rev-vdW-DF2 on r2SCAN+rVV10 geometries predicts that one HCl molecule in hydrogenated amorphous silicon carbonitride (SiCN:H) with 21% H (modelled as Si46N32C26H28) (at one cell's lowest site, centred 1.6 Å from the nearest atom of the undisturbed glass, closest contact H to N 1.92 Å) (remark: not checked against measurements; the glass is a bond-switching model; bonds of the glass change; for the intact gas, which may also react with the glass; counted from a lower form of the glass) has an E(host + dissolved gas) − E(host) − E(free gas) of -0.64 eV.

one-shot HSE06 on r2SCAN+rVV10 orbitals and geometries predicts that a freestanding (-101)-oriented monoclinic ZrO2 (P21/c) thin film with a thickness of 8 cation layers (with 3 NH in place of 3 O per face in a 35 Å² surface unit cell) (remark: this method missed its lab check; sensitive to the arrangement of H; the k-mesh can miss a band edge) has an ionisation energy from the bulk band edge (mean of both faces) of 6.20 eV.

r2SCAN+rVV10 predicts that the reaction MoO2Br2 → MoO2Br* + Br* at a full inhibitor layer of bis(dimethylamino)dimethylsilane (bound by SiMe2(NMe2)2 + H* → SiC4H12N* + C2H7N; 1.8 per nm²), less one molecule per cell, on a-Al2O3 with a surface OH coverage of 7.2 per nm² (1.11 nm² surface unit cell) (remark: not checked against measurements; one patch of a glass that a learned potential made; the slab has a lower form) has a ΔE‡ relative to the separated reactants of -0.25 eV, a surface reaction barrier starting from the adsorbed state of 1.31 eV, a ΔETS, inhibited minus uninhibited surface, each at its best site of 0.23 eV and a reaction energy before product desorption, relative to the separated reactants of -1.16 eV.

r2SCAN ΔSCF on r2SCAN+rVV10 geometries predicts that a Hf atom (in C6H16HfN2; bonded to 2 N, and to 2 O of the surface) of the adsorbed product of the step O-Hf(NEtMe)3* + H → O-Hf(NEtMe)2* + HNEtMe (earlier: Hf(NEtMe)4 binds at O-H and loses NEtMe as HNEtMe) on α-cristobalite SiO2(101) with 4.9 single silanols per nm² (coverage 0.61 per nm²) (remark: its lab check passed, but had no case like this; its calibration, in a metal, may not carry over; the product may have lower forms; about the mean of a spin-split line; less sure for a transition metal in a compound) has a Hf 4f7/2 BE (vs. E_vac of the adsorbate-free surface, one-point calibration to experiment) of 20.80 eV.

r2SCAN+rVV10//rev-vdW-DF2 gives CH2CHCHCH2O adsorbed on Rh(211) (remark: the same calculation in rev-vdW-DF2 missed its lab check; the slab's lower magnetic state isn't used) a formation energy E_f with respect to gaseous CH4, H2O and H2 of 2.98 eV.

DD-r2SCAN gives an oxygen vacancy next to a gallium substitutional on tin (V_O–Ga_Sn) in cassiterite (SnO2) (most stable geometry for each charge state) (remark: not checked against measurements) a lowest principal elastic dipole moment at charge +1 and EF = Ev (positive sign: defect expands the lattice) of -16.9 eV, a median eigenvalue of Pij for q = +1 and EF = Ev (positive = lattice expansion) of -3.6 eV and a highest principal component of the elastic dipole tensor, P_max (charge state +1, Fermi level at the valence band maximum, positive for expansion of the host) of 5.9 eV.

HSE06 predicts that Ge on B's site in cubic BAs (F-43m) (charge +1) (remark: from a small supercell, whose images affect the defect strongly) has an isotropic on-site force constant of Ge of 20.3 eV/Å².

PBE0-D3(BJ)//ωB97X-D3(BJ) predicts that the dipolar dissociation (DD) channel e⁻ + ReO2Cl3 → Cl⁻ + [ReO2Cl2]⁺ + e⁻ (gas phase) (remark: not checked against measurements) has a thermochemical reaction threshold ΔE(0 K) of 7.29 eV.

ωB97M-V/SMD//B3LYP-D4 with no outer waters gives VO2(C2O4)(H2O)⁻ (aq) (distorted trigonal bipyramidal, singlet, ligand bound by 2 carboxyl O; ligand, in any protonation state: oxalate) an IAO partial charge of V of 1.42 e, an intrinsic atomic orbital charge on the oxalate ligand of -1.37 e, an average net charge per oxo ligand from IAO population analysis of -0.62 e, a net charge on the water ligand from IAO population analysis of 0.20 e and an IAO charge on the most positive H of 0.448 e.

LC-ωPBE-D3(BJ)/SMD//B3LYP-D4 predicts that the aqueous cleavage of the Ge-Ge bond of Ge(GeH3)(OH)2-GeH3 (a cluster model of germanium) by water (helped by F⁻) (with 3 extra water molecules treated explicitly, 1 mol L⁻¹ etchant, direct pathway involving no adduct) (remark: this method missed its lab check; in ωB97M-V/SMD it lies below a neighboring minimum, so is no barrier from that side) has a Gibbs energy ΔG of transition state 2 (transfer of hydrogen) relative to the infinitely separated reactants at 25 °C of 130.2 kJ mol⁻¹.

LDA predicts that Nd-doped polar orthorhombic HfO2 (Pca2₁) with Nd on 18.8% of cation sites and charge-compensating vacancies on 4.69% of O sites (no applied stress, random alloy modelled by one Hf26Nd6O61 SQS, single-domain, axis convention: 1 the longest axis, 3 parallel to P on the fluorite-referenced branch) (remark: not checked against measurements; the polar phase is strongly distorted) has an elastic modulus C44 of 78 GPa, an elastic modulus C55 of 73 GPa and an elastic modulus C66 of 93 GPa.

optB86b-vdW predicts that a parallel two-layer stack with HfSe2 (AbC) below and SnSe2 (AbC) above (sites labeled bottom to top, uppercase for anions and lowercase for cations, strained to the same lattice parameter) (remark: not checked against measurements) has a potential step (top vacuum minus bottom vacuum) of -61.5 mV, a wavenumber of the rigid-layer shear mode of 14.9 1/cm and an interlayer breathing mode of rigid layers of 27.7 1/cm.

r2SCAN predicts that Sb-doped wurtzite GaN with Sb on 25% of cation sites (fully relaxed, single Ga36Sb12N48 SQS, single domain) (remark: the same calculation in r2SCAN+rVV10 missed its lab check; functionals disagree widely) has a piezoelectric modulus d33 of -2.4 pm/V and an effective d33,f of a film clamped by its substrate, along c of -1.11 pm/V.

HSE06 on r2SCAN geometries predicts that bulk SiGe (F-43m) in which 3.7% of the germanium sites are occupied by boron (impurity density 8.7×10²⁰ cm⁻³) (ordered-alloy model without spin-orbit coupling, periodic arrangement of neutral dopant atoms, undoped bulk r2SCAN cell dimensions) (remark: this method missed its lab check) has a theoretical ΔEg (undoped host, same hole density, jellium background) of -0.012 eV, an optical effective mass of the undoped host with the same number of holes in a jellium background of 0.326 m0 and a ħω_p (unscreened, undoped host with jellium background, equal hole density) of 1.92 eV.

PBE0-D3(BJ) gives gaseous AsH2Ph a distance from the central As to the ligand H atom of 1.520 Å, a distance from the central As to the ligand C atom of 1.954 Å, a central As atomic charge from intrinsic atomic orbitals of 0.21 e and a QTAIM atomic charge q(As) at the central atom of 0.85 e.

ωB97M-V/SMD//B3LYP-D4 with no outer waters predicts that the aqueous conversion of [WF6(H2O)] (capped trigonal prismatic, singlet) to [WF6(H2O)2] (dodecahedral, singlet) (balanced with H2O(l)) (remark: not checked against measurements) has a ΔG° at 25 °C of 13.1 kJ mol⁻¹.

CCSD(T)//ωB97X-D3(BJ) predicts that the Mg⁺ + OH⁻ ion-pair channel in electron collisions with gas-phase Mg(OH) (remark: not checked against measurements) has a thermochemical reaction threshold ΔE(0 K) of 8.96 eV.

PBEsol + transition-state theory with r2SCAN vibrations predicts that Al_Ti–V_Ti defect complex in orthorhombic Al2 Ti1 (Cmmm, orthorhombic) (axes labelled so that a is shorter than b) (remark: the same calculation in r2SCAN missed its lab check on diffusion in compounds) has a base-10 logarithm of the a-axis defect diffusivity in cm²/s at 300 °C of -22.6.

harmonic transition-state theory on optB88-vdW//rev-vdW-DF2 predicts that CHCHCHCHCH* formation from adsorbed cyclopentadienyl on W(110) (remark: the same calculation in rev-vdW-DF2 missed its lab check on barriers) has a base-10 logarithm of the forward reaction rate constant in s⁻¹ at 200 °C of 8.0, a base-10 logarithm of the forward reaction rate constant in s⁻¹ at 300 °C of 8.9, a base-10 logarithm of the forward reaction rate constant in s⁻¹ at 400 °C of 9.5 and a lg(k_rev/s⁻¹) at 300 °C of 2.5.

scalar-relativistic r2SCAN predicts that an isolated system of one neutral niobium atom and one neutral mercury atom (most stable electronic state found) has a HOMO energy at 2.4 Å of -3.57 eV, a HOMO energy at 2.6 Å of -3.58 eV and a HOMO energy at 2.8 Å of -3.59 eV.

HSE06 predicts that zinc- and silicon-codoped wurtzite GaN, with 12.5% and 12.5% of cation sites occupied, respectively (unstressed, disorder represented by a single Ga36Zn6Si6N48 quasirandom cell) (remark: the same calculation in r2SCAN+rVV10 missed its lab check) has an ε∞ (E ⊥ c) of 5.03 and an ε∞ parallel to c of 5.19.

r2SCAN ΔSCF predicts that an In atom (neighbours O at 2.05, 2.06, 2.08 and 2.11 Å; nearest metal Zn at 3.10 Å; 3.49 Å from the defect) at interstitial H (charge +1; as a hydroxyl; nearest metals Zn at 2.5 Å, In at 2.7 Å, Zn at 2.8 Å, Ga at 3.0 Å and Zn at 3.0 Å) in amorphous mixed oxide of indium, gallium and zinc in the atomic proportions 1:3:2 (remark: not checked against measurements; a learned potential made the glass; without the cell's charged background, about 0.2 eV higher per unit of positive charge) has a ΔEB(In 3d) with respect to the pristine-film In average of 0.04 eV.

ωB97X-D3(BJ) predicts that gaseous POBr2⁻ (singlet, anion of: dibromooxophosphorus) has a harmonic wave number ν̃ of vibration 1 of 6 in order of increasing energy of 92 1/cm, a harmonic wave number ν̃ of vibration 2 of 6 in order of increasing energy of 180 1/cm, a harmonic wave number ν̃ of vibration 3 of 6 in order of increasing energy of 228 1/cm, a harmonic wave number ν̃ of vibration 4 of 6 in order of increasing energy of 331 1/cm, a harmonic wave number ν̃ of vibration 5 of 6 in order of increasing energy of 381 1/cm and a harmonic wave number ν̃ of vibration 6 of 6 in order of increasing energy of 1248 1/cm.

PBEsol gives a substitutional vanadium impurity in cubic Al (Fm-3m, cubic) (remark: it's magnetic in only some functionals) a local magnetic moment of the V defect atom, positive when parallel to the cell's total moment of 0.00 Bohr magnetons.